DFT results

The (110) surface of Pb2SSe in P4mm (15.3 Å film) was studied in DFT (LDA), where its E_vac − E_CBM equals 4.2 eV.